{"compound": "BiGaAlSe4", "space_group": "P4/nnc", "method": "r2SCAN+rVV10", "average on-site force constant of Bi [N/m]": 86, "average on-site force constant of Ga [N/m]": 160, "average on-site force constant of Al [N/m]": 169, "average on-site force constant of Se [N/m]": 122}
{"compound": "Sr2BN2Br", "space_group": "R-3m", "method": "DFT-r2SCAN", "average on-site force constant of Sr [N/m]": 104, "average on-site force constant of B [N/m]": 566, "average on-site force constant of N [N/m]": 346, "average on-site force constant of Br [N/m]": 42}
{"compound": "La2HfO5", "space_group": "Cmcm", "method": "DFT-r2SCAN", "average on-site force constant of La [N/m]": 229, "average on-site force constant of Hf [N/m]": 330, "average on-site force constant of O [N/m]": 157}
{"compound": "Tb2NiMnO6", "space_group": "P21/c", "method": "r2SCAN+U", "average on-site force constant of Tb [N/m]": 225, "average on-site force constant of Ni [N/m]": 222, "average on-site force constant of Mn [N/m]": 469, "average on-site force constant of O [N/m]": 198}
{"compound": "MnInVF6", "space_group": "C2", "method": "r2SCAN+U", "average on-site force constant of Mn [N/m]": 163, "average on-site force constant of In [N/m]": 24, "average on-site force constant of V [N/m]": 393, "average on-site force constant of F [N/m]": 102}
{"compound": "Mg(NO3)2", "space_group": "Pa-3", "method": "DFT-r2SCAN", "average on-site force constant of Mg [N/m]": 144, "average on-site force constant of N [N/m]": 989, "average on-site force constant of O [N/m]": 411}
{"compound": "Mn(SeO4)2", "space_group": "C2/m", "method": "r2SCAN+rVV10", "average on-site force constant of Mn [N/m]": 437, "average on-site force constant of Se [N/m]": 843, "average on-site force constant of O [N/m]": 268}
{"compound": "Cs2NaVCl6", "space_group": "Fm-3m", "method": "r2SCAN+U+rVV10", "average on-site force constant of Cs [N/m]": 29, "average on-site force constant of Na [N/m]": 38, "average on-site force constant of V [N/m]": 190, "average on-site force constant of Cl [N/m]": 63}
{"compound": "Ge8Se7S", "space_group": "P-1", "method": "r2SCAN+rVV10", "average on-site force constant of Ge [N/m]": 92, "average on-site force constant of Se [N/m]": 105, "average on-site force constant of S [N/m]": 104}
{"compound": "NaGe2VO6", "space_group": "C2/c", "method": "r2SCAN+U", "average on-site force constant of Na [N/m]": 52, "average on-site force constant of Ge [N/m]": 585, "average on-site force constant of V [N/m]": 301, "average on-site force constant of O [N/m]": 271}
{"compound": "AuInO2", "space_group": "R-3m", "method": "DFT-r2SCAN", "average on-site force constant of Au [N/m]": 169, "average on-site force constant of In [N/m]": 257, "average on-site force constant of O [N/m]": 203}
{"compound": "marcasite-type FeP2", "space_group": "Pnnm", "method": "DFT-r2SCAN", "average on-site force constant of Fe [N/m]": 337, "average on-site force constant of P [N/m]": 246}
{"compound": "Na2CN2", "space_group": "C2/m", "method": "DFT-r2SCAN", "average on-site force constant of Na [N/m]": 53, "average on-site force constant of C [N/m]": 848, "average on-site force constant of N [N/m]": 467}
{"compound": "RbAg3S2", "space_group": "C2/m", "method": "DFT-r2SCAN", "average on-site force constant of Rb [N/m]": 26, "average on-site force constant of Ag [N/m]": 52, "average on-site force constant of S [N/m]": 83}
{"compound": "AgCrSnSe2S2", "space_group": "Imm2", "method": "DFT-r2SCAN", "average on-site force constant of Ag [N/m]": 59, "average on-site force constant of Cr [N/m]": 162, "average on-site force constant of Sn [N/m]": 150, "average on-site force constant of Se [N/m]": 134, "average on-site force constant of S [N/m]": 122}
{"compound": "BiNiTaO6", "space_group": "P42nm", "method": "r2SCAN+U", "average on-site force constant of Bi [N/m]": 452, "average on-site force constant of Ni [N/m]": 174, "average on-site force constant of Ta [N/m]": 397, "average on-site force constant of O [N/m]": 204}
{"compound": "CoIn2O4", "space_group": "Fd-3m", "method": "r2SCAN+U", "average on-site force constant of Co [N/m]": 147, "average on-site force constant of In [N/m]": 286, "average on-site force constant of O [N/m]": 181}
{"compound": "ScGa7N8", "space_group": "Cm", "method": "DFT-r2SCAN", "average on-site force constant of Sc [N/m]": 329, "average on-site force constant of Ga [N/m]": 286, "average on-site force constant of N [N/m]": 290}
{"compound": "Nb3Sb2Te5", "space_group": "I-43m", "method": "DFT-r2SCAN", "average on-site force constant of Nb [N/m]": 235, "average on-site force constant of Sb [N/m]": 143, "average on-site force constant of Te [N/m]": 138}
{"compound": "La5Ni6In11", "space_group": "Cmmm", "method": "DFT-r2SCAN", "average on-site force constant of La [N/m]": 90, "average on-site force constant of Ni [N/m]": 74, "average on-site force constant of In [N/m]": 93}
{"compound": "Ba4Fe2S4I5", "space_group": "I4/m", "method": "r2SCAN+rVV10", "average on-site force constant of Ba [N/m]": 52, "average on-site force constant of Fe [N/m]": 204, "average on-site force constant of S [N/m]": 122, "average on-site force constant of I [N/m]": 36}
{"compound": "RuSi", "space_group": "C2/m", "method": "DFT-r2SCAN", "average on-site force constant of Ru [N/m]": 236, "average on-site force constant of Si [N/m]": 157}
{"compound": "Cr2UO6", "space_group": "P-31m", "method": "r2SCAN+U", "average on-site force constant of Cr [N/m]": 339, "average on-site force constant of U [N/m]": 529, "average on-site force constant of O [N/m]": 194}
{"compound": "BaGaTeO6", "space_group": "P-31c", "method": "DFT-r2SCAN", "average on-site force constant of Ba [N/m]": 71, "average on-site force constant of Ga [N/m]": 183, "average on-site force constant of Te [N/m]": 503, "average on-site force constant of O [N/m]": 193}